Simulation summary

| Compound | Symmetry | System | Theory | Remark | Result |
|---|---|---|---|---|---|
| Al1 Au1 | P21/m | - | r2SCAN + Boltzmann transport | this method missed its lab check | electron mean free path at 295 K, as ρλ over the phonon-limited resistivity, xx, along a 10.6 nm; mean free path λ = ρλ/ρ_ph at 295 K, yy component along b 10.2 nm; zz electron mean free path at 295 K, as ρλ over the phonon-limited resistivity 12.1 nm; λ_xx, current-weighted, at 295 K, along a 11.2 nm; current-weighted electronic mean free path along b (yy) at T = 295 K 11.8 nm; ⟨λ⟩_zz at 295 K, current-weighted 13.7 nm |
| cyclo[C(CH2CH3)CH2CH2CH2CH]* on Ru(10-11) | - | - | rev-vdW-DF2 | - | minimum bond length from adsorbed-species carbon to surface ruthenium 2.14 Å; length of the longest C-C bond within the adsorbed species 1.53 Å |
| a free-standing (101) film of 8 cation layers cut from tetragonal (P42/nmc) Hf0.5Zr0.5O2 | - | indexed on a 3.6 × 3.6 × 5.2 Å cell, Hf and Zr in alternate planes, with 4 H2O taken up on each face per 45 Å² cell | LDA on r2SCAN+rVV10 geometries | the same calculation in r2SCAN+rVV10 missed its lab check | γ_surf (mean of both faces, relative to the crystal and free H2O at 0 K) -0.7 J/m²; average adsorption energy E_ads per H2O molecule, referenced to the clean slab (negative if favourable) -1.479 eV |
| Mo | Im-3m | zirconium replacing molybdenum at the 71-degree mixed (1/2)⟨111⟩ dislocation, Burgers vector 1/2⟨111⟩, line along ⟨111⟩, glide plane (110), one defect per 8.1 Å of line | GGA-PBEsol | the same calculation in r2SCAN missed its lab check in other metals | E_b to the dislocation, positive if attractive 0.74 eV |
| amorphous indium gallium zinc oxide with an atomic ratio of In:Ga:Zn = 2:2:1 | - | O atom (of a hydroxyl; neighbours Ga at 1.86 Å (which has 4 O), In at 2.09 Å (6 O); H at 1.034 Å; 1.03 Å from the defect) at interstitial H (charge +1; as a hydroxyl; nearest metals Ga at 2.5 Å, Ga at 2.5 Å, In at 2.6 Å, Ga at 2.7 Å and In at 3.1 Å) | r2SCAN meta-GGA | such values missed their lab check; a learned potential made the glass | C_Q(¹⁷O) 5.87 MHz; asymmetry parameter of the nuclear quadrupole interaction 0.29 |
| amorphous indium gallium zinc oxide with an atomic ratio of In:Ga:Zn = 1:3:2 | - | In atom (bonded to 4 O; to 5 O without the defect; 2.50 Å from the defect) at an O vacancy (charge 0; the missing O was bonded to 1 In, 1 Ga and 2 Zn; nearest metals Ga at 1.4 Å, Zn at 1.4 Å, In at 2.5 Å, Zn at 2.7 Å and Zn at 3.4 Å) | r2SCAN meta-GGA | such values missed their lab check, which had only other elements; a learned potential made the glass | ¹¹⁵In NMR quadrupolar coupling parameter C_Q -223 MHz; asymmetry parameter of the nuclear quadrupole interaction 0.79 |
| H-loss step CH3* → CH2* + H* on the ScSi(010) slab (Sc/Si-terminated, bulk cell edges c < a < b) | - | - | r2SCAN+rVV10//rev-vdW-DF2 | the same calculation in rev-vdW-DF2 missed its lab check; the program warned about an electronic state | barrier height from the adsorbed reactant to the transition state 1.73 eV |
| amorphous Ga2O3 | - | Ga atom (bonded to 5 O; 3.69 Å from the defect) at interstitial H (charge +1; as a hydroxyl; nearest metals Ga at 2.3 Å, Ga at 2.3 Å, Ga at 2.8 Å, Ga at 2.8 Å and Ga at 3.2 Å) | r2SCAN meta-GGA | such values missed their lab check; a learned potential made the glass | ⁷¹Ga quadrupole coupling constant (C_Q) 16.9 MHz; asymmetry parameter of the nuclear quadrupole interaction 0.07 |